Simulation summary

When AlAu2 (space group Cmc21) is calculated with optPBE-vdW, the density of states within about 0.4 eV of the Fermi level is 0.292 states/eV per atom.

When an In substitutional on Ti in O7Si2SrTi (space group Cmcm) (1 in 4) is calculated with HSE, the lattice constant a is 5.379 Å, the lattice constant b is 14.66 Å, the lattice constant c is 7.103 Å, the mean distance from the doped site to its nearest neighbour is 2.071 Å and the change in volume per atom is 1.430 %.